Relaxed structures from a DFT study of N on O's site near the interface of amorphous SiO2 on amorphous InGaZnO4

They can include metastable forms and reference structures, such as a clean host or a free molecule. Learned potentials proposed many of the starting structures, and made any amorphous part.

A periodic cell (Ga20In20NO149Si35Zn20, charge +1), relaxed in r2SCAN:
245
Lattice="11 0 0 0 11 0 0 0 26.3236" pbc="T T T"
O 6.692 1.86 0.117
Si 9.297 10.06 0.112
O 7.606 9.931 0.206
O 4.705 10.245 0.172
O 9.718 0.54 0.445
O 4.677 3.714 0.406
Zn 8.803 2.153 0.501
O 1.591 7.427 0.469
Zn 0.477 5.763 0.567
Ga 6.269 0.174 0.671
O 2.193 2.509 0.713
In 5.444 5.705 0.842
O 2.028 10.4 0.784
O 9.565 5.986 0.962
O 6.704 7.36 1.11
O 10.018 9.024 1.165
In 8.676 7.535 1.902
Ga 0.937 8.721 1.853
Zn 2.991 3.879 1.966
O 9.036 3.208 2.114
In 1.87 0.998 2.171
O 1.064 4.721 2.195
O 6.092 10.887 2.463
O 4.318 5.369 2.618
Zn 4.632 9.424 2.6
Ga 10.67 3.603 2.823
O 2.705 8.456 2.789
O 10.959 7.463 3.059
O 0.73 10.239 3.143
O 6.034 2.868 3.163
O 0.439 2.015 3.316
O 3.511 10.938 3.272
Zn 7.875 2.429 3.398
O 3.158 2.537 3.429
Zn 3.695 6.998 3.67
O 8.186 8.57 3.657
Ga 5.553 4.526 3.786
Zn 7.402 10.308 3.839
O 7.011 5.645 3.908
Zn 0.81 5.9 3.897
In 5.019 1.236 3.969
Ga 2.268 9.834 4.111
O 5.152 8.26 4.166
O 8.563 0.839 4.26
O 10.335 4.514 4.464
In 10.653 0.61 4.672
Zn 6.848 7.442 4.816
In 9.992 8.192 4.773
O 2.447 6.183 4.917
Ga 2.552 2.237 5.159
In 8.401 4.928 5.335
O 6.148 10.925 5.253
O 1.767 0.58 5.386
O 4.77 4.62 5.463
O 7.255 3.171 5.661
O 2.716 9.046 5.681
O 8.624 6.949 5.825
O 10.624 9.834 5.788
O 4.272 1.942 5.917
Zn 5.019 9.367 5.911
O 0.239 6.994 6.083
O 1.811 3.616 6.154
Zn 10.843 3.639 6.299
Ga 3.125 4.966 6.266
In 7.893 1.233 6.38
O 10.097 1.842 6.351
Ga 1.958 7.543 6.458
Ga 5.603 3.487 6.734
O 6.196 7.971 6.864
In 1.967 10.496 7.236
O 9.411 4.757 7.275
O 3.202 6.452 7.392
O 8.151 10.464 7.449
Ga 10 6.608 7.452
Zn 10.017 9.8 7.645
O 4.264 10.164 7.587
Ga 4.471 0.986 7.653
O 6.099 1.828 7.689
O 6.426 4.864 7.827
O 3.901 3.921 7.922
Ga 7.493 8.788 7.905
Zn 5.257 6.642 7.986
O 1.605 8.602 8.123
O 2.72 1.273 8.181
O 9.202 8.082 8.27
Zn 10.349 1.651 8.369
O 8.457 2.218 8.508
O 0.301 10.96 8.498
Ga 2.412 3.005 8.622
Ga 7.925 4.027 8.626
O 0.398 6.115 8.712
O 0.57 3.22 8.824
In 2.25 6.998 9.375
Ga 6.787 1.482 9.478
O 4.357 7.659 9.482
O 6.846 9.105 9.623
Ga 10.776 4.686 9.656
In 4.754 9.65 9.742
O 4.998 0.735 9.799
Zn 4.92 4.253 9.793
O 8.938 4.941 9.895
Zn 0.929 9.732 10.045
O 6.612 3.258 10.108
O 3.213 3.038 10.365
O 3.402 5.628 10.586
O 6.204 5.95 10.629
O 2.844 10.167 10.816
O 10.284 10.367 10.915
O 7.572 0.699 10.964
In 8.329 9.665 10.96
O 1.365 8.025 11.085
In 3.252 1.149 11.198
Ga 7.94 5.867 11.189
O 0.489 4.987 11.346
Ga 4.736 6.809 11.26
O 9.728 2.493 11.499
Zn 2.337 4.304 11.547
O 8.935 7.343 11.668
Ga 10.59 0.91 11.909
O 1.307 1.596 12.049
In 7.689 2.594 11.964
O 4.777 8.549 12.033
In 0.116 6.929 12.358
Zn 10.457 3.88 12.635
O 7.792 4.654 12.594
In 2.706 8.898 12.712
O 7.548 9.508 12.916
O 5.771 2.711 13.031
O 4.488 5.83 13.111
O 3.665 1.288 13.334
O 9.948 0.052 13.495
O 2.434 4.191 13.492
O 2.123 6.886 13.474
Zn 8.499 7.894 13.57
Ga 5.763 9.193 13.564
O 10.218 5.532 13.683
O 10.384 8.392 13.726
O 1.397 10.133 13.699
In 6.071 4.62 13.75
O 5.945 0.189 13.891
Zn 7.945 0.165 13.918
Si 3.059 5.643 13.946
Si 5.116 1.579 14.04
In 1.83 2.099 14.065
O 8.223 2.074 14.113
O 10.824 2.735 14.186
Si 10.889 9.87 14.163
O 6.618 7.64 14.361
O 4.113 9.133 14.513
Si 9.466 2.543 15.06
Si 9.747 5.468 15.225
O 4.996 2.29 15.508
O 3.419 5.55 15.539
O 8.619 6.636 15.467
O 9.105 4.035 15.613
O 6.322 5.266 15.617
Si 6.981 6.72 15.67
O 10.581 10.02 15.757
O 2.021 1.992 16.049
O 0.019 5.792 16.145
Si 4.07 9.586 16.086
O 9.724 1.494 16.26
O 5.501 10.306 16.35
O 2.753 10.456 16.372
O 8.057 10.504 16.44
Si 9.629 10.931 16.681
O 6.599 7.444 17.049
Si 2.504 0.9 17.105
Si 3.483 5.214 17.116
O 4.104 8.357 17.125
Si 5.101 2.266 17.238
O 6.565 1.515 17.321
Si 6.683 10.914 17.255
O 4.14 3.727 17.469
O 3.961 1.223 17.748
O 2 5.131 17.704
Si 0.468 5.641 17.673
Si 5.226 7.497 17.915
O 4.461 6.091 18.027
O 10.032 10.717 18.218
O 1.426 0.799 18.304
O 0.423 7.11 18.348
O 10.518 4.596 18.453
N 5.262 3.46 18.579
O 6.64 10.365 18.769
Si 0.021 0.684 19.077
O 10.182 2.065 19.196
O 5.713 8.02 19.361
O 2.563 8.164 19.603
Si 10.384 3.574 19.7
Si 1.116 7.444 19.761
Si 5.914 9.535 19.945
Si 4.788 3.936 20.236
O 3.186 4.078 20.26
O 4.387 9.953 20.319
O 0.307 0.075 20.536
O 1.355 6.054 20.537
O 0.736 3.525 20.567
O 0.167 8.438 20.603
O 9.17 4.084 20.657
O 5.33 5.413 20.678
Si 3.348 8.837 20.865
Si 1.846 4.59 20.987
O 6.75 9.66 21.304
O 5.289 2.93 21.423
Si 0.645 9.768 21.411
O 4.065 7.629 21.701
O 2.228 9.605 21.747
Si 5.056 6.367 21.96
Si 8.908 3.957 22.246
O 6.506 6.93 22.373
O 7.661 2.984 22.506
O 1.995 4.659 22.585
O 6.074 0.826 22.706
Si 6.157 2.43 22.718
O 8.921 8.058 22.799
O 10.858 9.865 22.797
Si 6.753 10.358 22.786
O 10.259 3.442 22.963
O 8.595 5.408 22.968
O 8.331 10.614 23.11
O 4.429 5.456 23.18
Si 7.891 6.877 23.165
Si 9.437 9.482 23.419
Si 2.978 5.014 23.802
O 6.063 9.434 23.898
O 5.677 2.926 24.212
Si 10.632 3.428 24.546
O 2.453 6.321 24.623
O 2.977 3.661 24.715
O 0.768 2.311 24.817
O 7.625 6.931 24.774
O 9.657 9.388 25.006
O 3.023 0.889 25.148
O 10.97 4.915 25.147
O 2.858 9.053 25.067
O 9.183 3.168 25.262
Si 2.281 2.348 25.413
In 8.745 5.264 25.571
In 6.23 8.399 25.633
Si 2.796 7.524 25.66
Si 5.92 3.194 25.809
Si 3.136 10.432 25.911
O 6.871 4.517 26.052
O 4.349 7.234 26.151

A periodic cell (Ga20In20NO149Si35Zn20, charge +2, net moment 1 μB), relaxed in HSE06:
245
Lattice="11 0 0 0 11 0 0 0 26.3236" pbc="T T T"
Si 9.296 10.095 0.094
O 4.705 10.317 0.105
O 6.677 1.91 0.2
O 7.606 9.977 0.199
O 9.73 0.567 0.416
Zn 8.816 2.173 0.486
O 4.648 3.771 0.46
O 1.584 7.489 0.514
Zn 0.458 5.822 0.59
Ga 6.251 0.2 0.673
O 2.162 2.518 0.716
O 2.063 10.444 0.804
In 5.413 5.776 0.876
O 9.551 6.033 1.025
O 6.7 7.409 1.095
O 10.005 9.059 1.15
In 8.656 7.607 1.891
Ga 0.936 8.761 1.885
Zn 3.001 3.89 1.957
O 9.069 3.217 2.104
In 1.879 1.022 2.185
O 1.064 4.747 2.194
O 6.058 10.884 2.457
O 4.328 5.412 2.647
Zn 4.604 9.452 2.655
Ga 10.688 3.62 2.829
O 2.706 8.497 2.825
O 10.972 7.515 3.083
O 0.732 10.281 3.138
O 6.031 2.882 3.199
O 0.46 2.04 3.34
O 3.496 10.971 3.328
Zn 7.878 2.459 3.363
O 3.158 2.557 3.427
Zn 3.675 7.026 3.706
O 8.178 8.591 3.656
Ga 5.549 4.542 3.802
Zn 7.404 10.341 3.817
O 7.009 5.647 3.921
Zn 0.809 5.926 3.881
In 5.016 1.256 3.981
Ga 2.24 9.87 4.143
O 8.556 0.874 4.242
O 5.142 8.277 4.198
O 10.334 4.536 4.463
In 10.636 0.635 4.661
Zn 6.85 7.448 4.802
In 9.975 8.195 4.78
O 2.426 6.193 4.94
Ga 2.533 2.236 5.142
O 6.162 10.961 5.245
In 8.41 4.949 5.328
O 1.737 0.591 5.408
O 4.765 4.629 5.476
O 7.262 3.211 5.692
O 2.64 9.062 5.71
O 8.62 6.958 5.819
O 10.548 9.865 5.752
O 4.243 1.936 5.91
Zn 5.057 9.391 5.906
O 0.224 7.038 6.117
O 1.815 3.611 6.162
O 10.076 1.863 6.329
Zn 10.84 3.654 6.283
Ga 3.116 4.969 6.263
In 7.884 1.252 6.354
Ga 1.942 7.547 6.485
Ga 5.609 3.51 6.742
O 6.203 7.982 6.865
In 1.96 10.506 7.25
O 9.406 4.783 7.273
O 3.183 6.45 7.402
Ga 9.998 6.625 7.469
O 8.108 10.5 7.471
Ga 4.471 0.991 7.62
Zn 9.981 9.846 7.613
O 4.259 10.17 7.554
O 6.088 1.845 7.665
O 3.898 3.923 7.91
O 6.411 4.868 7.865
Ga 7.496 8.799 7.896
Zn 5.261 6.64 7.955
O 2.736 1.258 8.227
O 1.636 8.618 8.193
Zn 10.349 1.666 8.338
O 9.201 8.108 8.258
O 8.45 2.219 8.488
O 0.29 10.967 8.473
Ga 2.407 3.011 8.581
Ga 7.937 4.024 8.6
O 0.402 6.136 8.738
O 0.573 3.236 8.79
Ga 6.8 1.458 9.434
In 2.276 6.975 9.391
O 4.389 7.626 9.485
Ga 10.793 4.687 9.647
O 6.836 9.07 9.614
In 4.749 9.625 9.665
O 5.021 0.695 9.751
Zn 4.928 4.216 9.785
O 8.955 4.911 9.882
Zn 0.927 9.644 10.001
O 6.62 3.224 10.091
O 3.194 3.03 10.334
O 3.425 5.617 10.602
O 6.233 5.9 10.711
O 2.868 10.094 10.764
O 7.586 0.666 10.926
In 8.321 9.632 10.92
O 10.277 10.286 10.876
In 3.205 1.095 11.019
O 1.408 7.959 11.142
Ga 7.986 5.839 11.181
O 0.496 4.947 11.35
Ga 4.761 6.785 11.25
O 9.745 2.434 11.462
Zn 2.358 4.291 11.549
O 8.979 7.297 11.674
Ga 10.58 0.838 11.848
In 7.721 2.567 11.885
O 1.3 1.487 11.963
O 4.765 8.474 12.084
In 0.16 6.869 12.395
Zn 10.421 3.848 12.61
O 7.883 4.595 12.569
In 2.717 8.845 12.71
O 7.539 9.466 12.878
O 5.821 2.692 12.964
O 3.669 1.24 13.135
O 4.537 5.758 13.147
O 2.482 4.118 13.496
Zn 8.541 7.88 13.546
O 9.973 10.99 13.457
O 2.188 6.808 13.555
Ga 5.787 9.117 13.563
In 6.161 4.603 13.689
O 10.263 5.492 13.71
O 10.417 8.341 13.735
O 1.425 10.069 13.734
Zn 7.952 0.15 13.808
Si 5.096 1.521 13.834
O 5.938 0.15 13.866
In 1.83 2.015 13.935
Si 3.121 5.551 13.975
O 8.244 2.037 14.071
O 10.839 2.675 14.125
Si 10.903 9.824 14.16
O 6.735 7.618 14.423
O 4.155 9.107 14.536
Si 9.495 2.489 15.012
O 4.822 2.251 15.302
Si 9.836 5.395 15.258
O 9.165 3.967 15.606
O 6.421 5.205 15.572
O 3.543 5.37 15.58
O 8.729 6.561 15.569
Si 7.094 6.646 15.699
O 10.536 9.972 15.745
O 1.933 1.792 15.906
O 0.161 5.625 16.144
Si 4.081 9.509 16.106
O 9.727 1.448 16.222
O 5.443 10.338 16.417
O 2.741 10.31 16.467
O 8.018 10.516 16.467
Si 9.604 10.902 16.663
Si 4.987 2.105 16.901
Si 2.396 0.793 17.04
O 6.678 7.325 17.095
O 4.187 8.242 17.087
O 6.467 1.564 17.199
Si 3.611 5.136 17.157
Si 6.664 10.943 17.264
O 3.835 1.302 17.644
O 4.636 3.683 17.597
O 2.143 4.893 17.727
Si 0.618 5.51 17.669
Si 5.307 7.454 17.935
O 4.535 6.036 18.091
O 9.989 10.704 18.205
O 1.371 0.771 18.272
O 0.646 7.006 18.273
O 10.608 4.568 18.488
O 6.616 10.489 18.799
N 5.19 3.381 18.862
Si 10.969 0.676 19.058
O 10.166 2.069 19.173
O 5.766 8.081 19.343
O 2.628 8.094 19.642
Si 10.373 3.557 19.726
Si 1.159 7.42 19.74
Si 5.907 9.596 19.946
O 4.367 9.981 20.281
O 3.107 4.138 20.415
O 0.253 0.097 20.52
Si 4.691 4.065 20.481
O 0.184 8.472 20.469
O 0.688 3.507 20.649
O 9.131 4.064 20.635
O 1.262 6.063 20.599
O 5.275 5.53 20.777
Si 3.343 8.879 20.874
Si 1.732 4.618 21.107
O 6.718 9.726 21.31
Si 0.614 9.773 21.352
O 5.199 3.021 21.59
O 2.195 9.658 21.689
O 4.062 7.746 21.793
Si 5.008 6.473 22.079
Si 8.869 3.994 22.233
O 7.62 3.032 22.515
O 6.456 6.994 22.495
O 1.881 4.724 22.692
O 10.844 9.825 22.743
O 6.066 0.873 22.751
Si 6.141 2.472 22.817
O 8.885 8.097 22.79
Si 6.76 10.409 22.798
O 8.56 5.46 22.879
O 10.213 3.497 22.968
O 8.344 10.661 23.077
O 4.34 5.518 23.227
Si 7.891 6.904 23.189
Si 9.425 9.51 23.399
Si 2.908 5.059 23.879
O 6.102 9.475 23.911
O 5.688 2.965 24.305
Si 10.584 3.495 24.549
O 2.406 6.357 24.709
O 0.72 2.383 24.822
O 2.951 3.691 24.752
O 7.671 6.941 24.801
O 9.649 9.433 24.983
O 2.961 0.924 25.12
O 2.832 9.094 25.075
O 10.907 4.972 25.169
O 9.134 3.228 25.26
Si 2.23 2.374 25.421
In 6.243 8.437 25.632
In 8.72 5.295 25.663
Si 2.779 7.585 25.703
Si 5.907 3.24 25.901
Si 3.127 10.483 25.9
O 6.844 4.569 26.142
O 4.339 7.292 26.166

A periodic cell (Ga20In20NO149Si35Zn20, charge +2, net moment 1 μB), relaxed in HSE06:
245
Lattice="11 0 0 0 11 0 0 0 26.3236" pbc="T T T"
Si 9.297 10.115 0.119
O 4.683 10.339 0.146
O 6.691 1.913 0.171
O 7.611 9.985 0.241
O 4.66 3.771 0.419
O 9.739 0.578 0.469
Zn 8.826 2.182 0.475
O 1.596 7.511 0.525
Zn 0.479 5.852 0.635
Ga 6.244 0.214 0.675
O 2.161 2.552 0.719
In 5.392 5.781 0.847
O 2.04 10.473 0.803
O 9.573 6.022 1.117
O 6.702 7.401 1.067
O 10.012 9.051 1.142
In 8.647 7.62 1.899
Ga 0.938 8.779 1.895
Zn 2.978 3.914 1.985
O 9.066 3.228 2.096
In 1.874 1.044 2.187
O 1.067 4.758 2.22
O 6.057 10.906 2.462
O 4.323 5.417 2.628
Zn 4.595 9.476 2.638
Ga 10.679 3.634 2.838
O 2.712 8.518 2.82
O 10.991 7.537 3.1
O 0.731 10.298 3.142
O 6.028 2.887 3.183
O 0.456 2.054 3.347
O 3.491 10.99 3.33
Zn 7.877 2.465 3.364
O 3.157 2.57 3.436
Zn 3.672 7.04 3.699
O 8.175 8.598 3.659
Ga 5.548 4.547 3.787
Zn 7.401 10.348 3.813
O 7.005 5.652 3.919
Zn 0.795 5.937 3.91
In 5.02 1.265 3.985
Ga 2.24 9.884 4.146
O 8.556 0.876 4.235
O 5.144 8.289 4.181
O 10.326 4.54 4.473
In 10.634 0.636 4.661
Zn 6.843 7.449 4.803
In 9.971 8.198 4.79
O 2.437 6.194 4.933
Ga 2.535 2.236 5.149
O 6.162 10.964 5.246
In 8.399 4.948 5.337
O 1.738 0.593 5.419
O 4.768 4.617 5.464
O 7.262 3.199 5.672
O 2.634 9.056 5.704
O 8.614 6.96 5.817
O 10.547 9.867 5.758
O 4.242 1.929 5.921
Zn 5.055 9.388 5.897
O 0.224 7.019 6.11
O 1.82 3.611 6.171
O 10.071 1.863 6.324
Zn 10.839 3.654 6.293
Ga 3.126 4.969 6.255
In 7.88 1.243 6.351
Ga 1.942 7.54 6.484
Ga 5.612 3.497 6.733
O 6.197 7.972 6.857
O 9.398 4.776 7.276
In 1.972 10.496 7.253
O 3.181 6.441 7.399
Ga 10.003 6.612 7.474
O 4.249 10.163 7.54
O 8.104 10.487 7.463
Ga 4.488 0.981 7.634
Zn 9.978 9.844 7.621
O 6.102 1.841 7.665
O 3.91 3.916 7.903
O 6.422 4.85 7.854
Ga 7.5 8.783 7.88
Zn 5.28 6.626 7.975
O 1.628 8.597 8.182
O 2.751 1.246 8.269
Zn 10.355 1.656 8.322
O 9.203 8.097 8.253
O 8.458 2.196 8.496
O 0.3 10.962 8.47
Ga 2.409 3.02 8.566
Ga 7.937 4.003 8.612
O 0.395 6.119 8.741
O 0.572 3.225 8.756
Ga 6.823 1.431 9.449
In 2.279 6.944 9.388
O 4.377 7.612 9.48
Ga 10.799 4.658 9.649
O 6.823 9.038 9.594
O 5.043 0.664 9.723
In 4.75 9.599 9.651
Zn 4.943 4.217 9.765
O 8.962 4.875 9.899
Zn 0.898 9.585 9.963
O 6.628 3.203 10.094
O 3.182 3.017 10.325
O 3.452 5.593 10.582
O 6.24 5.918 10.63
O 2.854 10.038 10.719
O 10.214 10.189 10.806
In 3.153 1.056 10.889
In 8.274 9.531 10.949
O 7.611 0.632 10.954
O 1.377 7.938 11.121
Ga 7.965 5.786 11.193
O 0.563 4.901 11.319
Ga 4.774 6.776 11.25
O 9.77 2.416 11.442
Zn 2.451 4.271 11.609
Ga 10.486 0.753 11.736
O 8.959 7.239 11.702
O 1.24 1.304 11.875
In 7.751 2.56 11.896
O 4.76 8.477 12.09
In 0.158 6.806 12.363
Zn 10.69 3.698 12.611
O 7.775 4.569 12.579
In 2.702 8.844 12.673
O 5.771 2.552 12.925
O 7.53 9.372 12.912
O 3.627 1.009 13
O 4.57 5.833 13.106
O 9.94 10.913 13.4
O 2.537 4.21 13.516
O 2.193 6.889 13.515
In 6.031 4.476 13.648
Zn 8.521 7.791 13.591
Ga 5.754 9.046 13.619
O 10.334 5.375 13.655
O 10.427 8.268 13.729
Zn 7.91 0.111 13.777
Si 5.015 1.364 13.751
O 1.377 10.073 13.795
O 5.908 0.026 13.88
In 1.704 1.325 13.916
Si 3.142 5.641 13.949
O 8.274 1.995 14.031
O 10.924 2.506 14.118
Si 10.822 9.759 14.168
O 6.677 7.599 14.535
O 4.112 8.999 14.608
Si 9.543 2.421 14.97
O 4.617 2.022 15.179
Si 9.884 5.345 15.196
O 8.71 6.472 15.424
O 6.422 5.069 15.506
O 9.279 3.905 15.578
O 3.603 5.58 15.551
Si 7.081 6.505 15.676
O 10.401 9.905 15.736
O 1.789 1.331 15.893
O 0.144 5.747 16.114
O 9.698 1.4 16.201
Si 4.08 9.245 16.21
O 7.925 10.538 16.492
O 5.415 10.086 16.572
O 2.738 9.968 16.706
Si 9.515 10.878 16.673
Si 4.78 2.08 16.786
Si 3.646 4.971 17.027
Si 2.359 0.505 17.115
O 6.268 1.538 17.135
O 4.252 7.871 17.088
O 4.442 3.603 17.205
O 6.76 7.001 17.187
Si 6.564 10.947 17.295
O 3.756 1.17 17.611
O 2.17 4.984 17.625
Si 0.66 5.612 17.619
Si 5.42 7.278 18.015
O 9.908 10.718 18.217
O 0.726 7.082 18.288
O 1.367 0.546 18.377
O 10.672 4.656 18.447
O 4.657 5.735 18.356
O 6.623 10.578 18.861
O 10.262 2.145 19.037
Si 10.916 0.675 19.055
O 5.85 8.111 19.301
Si 10.475 3.604 19.656
Si 1.12 7.473 19.799
Si 4.632 4.886 19.948
O 2.662 7.986 19.851
Si 5.913 9.625 19.947
O 3.1 4.622 20.214
O 4.359 9.967 20.238
N 5.609 3.43 20.328
O 0.185 8.626 20.41
O 0.055 0.22 20.586
O 0.816 3.54 20.561
O 9.241 4.08 20.59
O 0.991 6.148 20.71
O 5.228 6.042 20.847
Si 3.319 8.973 20.968
Si 1.722 4.757 21.057
O 6.673 9.704 21.347
Si 0.568 9.904 21.345
O 2.162 9.876 21.616
O 5.241 3.314 21.654
O 4.022 8.016 22.085
Si 8.929 4.058 22.173
Si 4.971 6.724 22.288
O 7.722 3.039 22.473
O 6.089 0.947 22.63
O 1.99 4.746 22.626
O 8.505 5.526 22.731
Si 6.238 2.533 22.79
O 6.423 7.16 22.765
O 8.901 8.152 22.79
O 10.873 9.853 22.775
Si 6.772 10.475 22.788
O 10.268 3.632 22.964
O 8.365 10.719 23.023
Si 7.942 6.948 23.231
O 4.356 5.639 23.325
Si 9.432 9.569 23.398
Si 2.916 5.103 23.884
O 6.134 9.653 24
O 5.752 2.996 24.27
Si 10.599 3.536 24.55
O 2.948 3.729 24.747
O 2.351 6.387 24.702
O 0.73 2.415 24.811
O 7.835 6.96 24.854
O 9.626 9.505 24.983
O 2.967 0.955 25.131
O 2.823 9.124 25.08
O 9.145 3.235 25.239
O 10.913 4.993 25.222
Si 2.237 2.408 25.423
In 6.295 8.445 25.613
Si 2.772 7.609 25.692
In 8.754 5.286 25.756
Si 5.931 3.252 25.88
Si 3.118 10.51 25.911
O 6.859 4.583 26.14
O 4.342 7.302 26.119

A periodic cell (Ga20In20NO149Si35Zn20, charge +1), relaxed in HSE06:
245
Lattice="11 0 0 0 11 0 0 0 26.3236" pbc="T T T"
O 6.673 1.861 0.12
Si 9.284 10.045 0.087
O 4.682 10.274 0.144
O 7.594 9.925 0.196
O 9.711 0.524 0.388
Zn 8.809 2.14 0.437
O 4.666 3.724 0.392
O 1.598 7.431 0.478
Ga 6.249 0.165 0.648
Zn 0.458 5.778 0.562
O 2.172 2.489 0.685
In 5.435 5.707 0.839
O 2.025 10.398 0.773
O 9.547 6.001 0.967
O 6.722 7.339 1.072
O 10.007 9.026 1.151
Zn 2.994 3.865 1.927
In 8.67 7.558 1.888
Ga 0.942 8.725 1.859
O 9.075 3.163 2.073
In 1.861 0.988 2.15
O 1.057 4.715 2.184
O 6.081 10.883 2.444
O 4.336 5.365 2.617
Zn 4.612 9.43 2.619
Ga 10.68 3.59 2.818
O 2.697 8.464 2.803
O 10.961 7.474 3.061
O 0.729 10.251 3.124
O 6.05 2.867 3.199
O 0.46 2.011 3.335
Zn 7.886 2.403 3.327
O 3.492 10.941 3.273
O 3.156 2.522 3.375
O 8.186 8.58 3.642
Zn 3.684 6.995 3.673
Ga 5.548 4.521 3.805
In 5.007 1.235 3.93
O 7.011 5.622 3.922
Zn 0.805 5.896 3.889
Zn 7.386 10.321 3.851
Ga 2.246 9.848 4.12
O 5.153 8.249 4.16
O 8.548 0.856 4.275
O 10.311 4.504 4.445
In 10.636 0.614 4.674
Zn 6.855 7.432 4.795
In 9.982 8.18 4.766
O 2.437 6.191 4.925
Ga 2.507 2.237 5.089
O 6.103 10.942 5.24
In 8.404 4.924 5.335
O 1.752 0.574 5.382
O 4.763 4.628 5.478
O 7.236 3.203 5.743
O 2.699 9.056 5.686
O 10.625 9.827 5.747
O 4.24 1.955 5.835
O 8.62 6.942 5.796
Zn 5.022 9.353 5.902
O 1.791 3.628 6.067
O 0.232 7.007 6.09
O 10.087 1.846 6.348
Zn 10.838 3.642 6.296
Ga 3.106 4.955 6.271
In 7.888 1.274 6.404
Ga 1.954 7.545 6.46
Ga 5.594 3.526 6.772
O 6.201 7.98 6.87
In 1.939 10.492 7.239
O 9.403 4.772 7.271
O 3.19 6.449 7.397
O 8.154 10.461 7.367
Ga 4.436 0.984 7.457
Ga 10.003 6.609 7.456
Zn 10.01 9.802 7.603
O 4.278 10.174 7.583
O 6.021 1.833 7.728
O 3.854 3.905 7.9
O 6.378 4.868 7.905
Ga 7.492 8.814 7.9
Zn 5.232 6.685 7.988
O 2.741 1.255 8.137
O 1.617 8.603 8.123
O 9.193 8.088 8.238
Zn 10.326 1.655 8.371
O 8.412 2.217 8.493
O 0.281 10.953 8.491
Ga 7.907 4.021 8.648
Ga 2.419 2.958 8.658
O 0.4 6.117 8.718
O 0.576 3.217 8.812
In 2.248 7.007 9.382
Ga 6.691 1.504 9.527
O 4.347 7.696 9.496
O 6.853 9.18 9.605
Ga 10.789 4.683 9.657
In 4.731 9.685 9.73
Zn 4.92 4.275 9.779
O 8.949 4.917 9.899
O 4.996 0.715 9.977
O 6.6 3.276 10.139
Zn 0.924 9.74 10.076
O 3.2 3.012 10.38
O 3.441 5.631 10.564
O 6.237 6.007 10.638
O 2.822 10.169 10.842
O 10.278 10.391 10.934
O 7.595 0.756 10.961
In 8.31 9.751 10.955
O 1.368 8.002 11.096
Ga 7.964 5.864 11.192
In 3.278 1.137 11.267
O 0.509 4.982 11.342
Ga 4.755 6.828 11.257
O 9.759 2.481 11.54
Zn 2.367 4.323 11.546
O 8.976 7.312 11.681
Ga 10.618 0.904 11.966
In 7.723 2.606 11.987
O 1.338 1.571 12.116
O 4.764 8.54 12.066
In 0.116 6.918 12.368
O 7.788 4.654 12.591
Zn 10.515 3.864 12.656
In 2.709 8.877 12.722
O 7.544 9.519 12.892
O 5.82 2.712 13.091
O 4.499 5.818 13.114
O 3.699 1.313 13.382
O 9.969 0.022 13.527
O 2.451 4.192 13.493
O 2.144 6.875 13.48
Zn 8.507 7.906 13.545
Ga 5.772 9.194 13.577
O 10.242 5.512 13.695
O 10.391 8.37 13.744
O 1.41 10.082 13.729
In 6.088 4.635 13.752
O 5.969 0.188 13.931
Zn 7.964 0.155 13.949
Si 3.078 5.638 13.956
Si 5.153 1.582 14.085
In 1.87 2.124 14.109
O 8.271 2.062 14.12
O 10.861 2.722 14.215
Si 10.904 9.838 14.193
O 6.663 7.667 14.384
O 4.139 9.141 14.539
Si 9.5 2.53 15.077
Si 9.769 5.454 15.235
O 3.437 5.525 15.546
O 8.646 6.618 15.478
O 5.025 2.279 15.557
O 9.136 4.019 15.627
O 6.342 5.286 15.604
Si 7.017 6.726 15.678
O 10.584 9.99 15.782
O 2.043 1.969 16.081
Si 4.099 9.582 16.11
O 0.039 5.786 16.151
O 9.751 1.475 16.271
O 5.519 10.314 16.387
O 2.78 10.441 16.408
O 8.071 10.51 16.472
Si 9.646 10.917 16.702
Si 2.527 0.883 17.137
Si 3.502 5.212 17.126
O 6.637 7.436 17.063
O 4.143 8.346 17.135
Si 5.116 2.252 17.274
Si 6.701 10.913 17.292
O 6.58 1.511 17.38
O 4.13 3.721 17.514
O 2.02 5.166 17.713
Si 0.481 5.644 17.678
O 3.976 1.214 17.784
Si 5.263 7.486 17.919
O 4.498 6.083 18.018
O 10.056 10.703 18.235
O 1.451 0.774 18.334
O 10.544 4.582 18.446
O 0.403 7.106 18.359
N 5.228 3.47 18.58
O 6.66 10.351 18.798
Si 0.042 0.669 19.092
O 10.212 2.052 19.19
O 5.736 8.007 19.369
O 2.546 8.163 19.602
Si 10.395 3.562 19.689
Si 1.104 7.441 19.766
Si 5.919 9.519 19.957
Si 4.78 3.924 20.245
O 3.181 4.074 20.29
O 4.388 9.93 20.316
O 1.351 6.051 20.535
O 0.311 0.068 20.555
O 0.731 3.528 20.577
O 9.159 4.055 20.62
O 0.164 8.433 20.615
O 5.329 5.394 20.689
Si 3.341 8.825 20.86
Si 1.836 4.593 20.998
O 6.74 9.656 21.319
O 5.281 2.913 21.424
Si 0.649 9.758 21.421
O 4.05 7.611 21.687
O 2.23 9.595 21.75
Si 5.042 6.357 21.957
Si 8.895 3.954 22.208
O 6.481 6.933 22.38
O 7.654 2.98 22.484
O 1.972 4.679 22.594
O 6.08 0.824 22.723
Si 6.157 2.427 22.716
O 8.905 8.055 22.771
O 10.86 9.846 22.806
Si 6.758 10.359 22.792
O 10.245 3.458 22.937
O 8.581 5.412 22.89
Si 7.886 6.865 23.13
O 8.338 10.609 23.101
O 4.41 5.454 23.177
Si 9.43 9.466 23.404
Si 2.966 5.009 23.804
O 6.079 9.44 23.911
O 5.688 2.933 24.21
Si 10.609 3.458 24.516
O 2.964 3.644 24.698
O 2.457 6.303 24.652
O 7.636 6.903 24.741
O 0.735 2.338 24.799
O 9.627 9.348 24.992
O 2.972 0.876 25.111
O 10.932 4.937 25.134
O 2.848 9.043 25.062
O 9.159 3.197 25.227
Si 2.249 2.338 25.386
In 8.729 5.272 25.588
In 6.253 8.373 25.61
Si 2.798 7.523 25.667
Si 5.914 3.197 25.808
Si 3.118 10.433 25.891
O 6.861 4.517 26.07
O 4.354 7.241 26.154
